Computed values

Crystal, Symmetry, Theory, Result, lab value
SnGa4GeTe2, I-42m, r2SCAN+rVV10, calculated density 5.42 g cm⁻³; energy relative to the most stable decomposition products 35 meV atom⁻¹; cohesive energy of the solid 3.26 eV atom⁻¹, -
Mg4GaB4N, P-3m1, DFT (r2SCAN), calculated density 3.17 g cm⁻³; energy relative to the most stable decomposition products 159 meV atom⁻¹; cohesive energy of the solid 4.17 eV atom⁻¹; D(E_F) 0.31 per eV per atom, -
HfOSe, P2_13, rev-vdW-DF2, calculated density 9.30 g cm⁻³; energy relative to the most stable decomposition products 40 meV atom⁻¹, -
GeSi2, I-4m2, r2SCAN+rVV10, calculated density 3.43 g cm⁻³; energy relative to the most stable decomposition products 9 meV atom⁻¹; cohesive energy of the solid 4.56 eV atom⁻¹, -
In2Sr2Ba3Se6, R-3m, DFT (r2SCAN), calculated density 4.99 g cm⁻³; energy relative to the most stable decomposition products 38 meV atom⁻¹; cohesive energy of the solid 4.18 eV atom⁻¹, -
Bi2Zn2K, I4/mmm, r2SCAN+rVV10, calculated density 6.84 g cm⁻³; energy relative to the most stable decomposition products 9 meV atom⁻¹; cohesive energy of the solid 2.09 eV atom⁻¹; D(E_F) 0.20 per eV per atom, -
InDyI3Br, P2_1/c, r2SCAN+rVV10, calculated density 5.03 g cm⁻³, -
In2BiTe4, R-3m, optB86b-vdW, calculated density 7.00 g cm⁻³; energy relative to the most stable decomposition products 28 meV atom⁻¹; D(E_F) 0.31 per eV per atom, -
Y2Si7O2, R-3m, DFT (r2SCAN), calculated density 3.31 g cm⁻³; energy relative to the most stable decomposition products 7 meV atom⁻¹; cohesive energy of the solid 5.52 eV atom⁻¹, -
MgSc2B6, R-3m, DFT (r2SCAN), calculated density 3.33 g cm⁻³; energy relative to the most stable decomposition products 25 meV atom⁻¹; cohesive energy of the solid 5.86 eV atom⁻¹; D(E_F) 0.22 per eV per atom, -
AgLi2Sb, F-43m, r2SCAN+rVV10, calculated density 5.67 g cm⁻³; cohesive energy of the solid 2.79 eV atom⁻¹, -
Mg4NiO5, C2/m, r2SCAN+U, calculated density 4.23 g cm⁻³; energy relative to the most stable decomposition products 6 meV atom⁻¹, -
BC20BrF14, P-1, r2SCAN+D4, calculated density 2.16 g cm⁻³; energy relative to the most stable decomposition products 419 meV atom⁻¹, -
TlSbS2 (thallium antimony sulfide), P2_1/c, DFT (r2SCAN), calculated density 5.46 g cm⁻³; energy relative to the most stable decomposition products 30 meV atom⁻¹; cohesive energy of the solid 3.02 eV atom⁻¹, "TlSbS2 (weissbergite, P-1): density = 5.79 g/cm³"
Zr4Hf3ThO16, I-4m2, hybrid DFT (HSE06), calculated density 8.28 g cm⁻³; energy relative to the most stable decomposition products 64 meV atom⁻¹, -
PtBi6Te2, P-3m1, r2SCAN+D4, calculated density 9.79 g cm⁻³; energy relative to the most stable decomposition products 107 meV atom⁻¹; D(E_F) 0.415 per eV per atom, -
rhombohedral BaCeO3, R-3c, DFT (r2SCAN), calculated density 6.30 g cm⁻³; energy relative to the most stable decomposition products -36 meV atom⁻¹; cohesive energy of the solid 6.33 eV atom⁻¹, "BaCeO3 (perovskite type, Pnma): density = 6.355 g/cm³ (X-ray cell volume)"
PtAuInBi, Pmm2, DFT (r2SCAN), calculated density 13.05 g cm⁻³; energy relative to the most stable decomposition products 40 meV atom⁻¹; cohesive energy of the solid 3.75 eV atom⁻¹; D(E_F) 0.37 per eV per atom, -
Co2FeAu3O6, C2/m, r2SCAN+U, calculated density 10.39 g cm⁻³; energy relative to the most stable decomposition products 20 meV atom⁻¹, -
WTaNa2O6, R-3, DFT (r2SCAN), calculated density 7.20 g cm⁻³; energy relative to the most stable decomposition products 22 meV atom⁻¹; cohesive energy of the solid 6.09 eV atom⁻¹; D(E_F) 0.17 per eV per atom, -
pyrochlore Nb2Hg2O7, -, DFT (r2SCAN), calculated density 8.06 g cm⁻³; energy relative to the most stable decomposition products -11 meV atom⁻¹; cohesive energy of the solid 5.06 eV atom⁻¹, -
V3Ta2Ge, Cmcm, DFT (r2SCAN), calculated density 10.89 g cm⁻³; energy relative to the most stable decomposition products 36 meV atom⁻¹; cohesive energy of the solid 5.90 eV atom⁻¹; D(E_F) 1.00 per eV per atom, -
GaInF6, R-3, DFT (r2SCAN), calculated density 4.77 g cm⁻³; energy relative to the most stable decomposition products -6 meV atom⁻¹; cohesive energy of the solid 4.17 eV atom⁻¹, -
NaCa2ScO4, I4/mmm, DFT (r2SCAN), calculated density 3.49 g cm⁻³; cohesive energy of the solid 5.69 eV atom⁻¹, -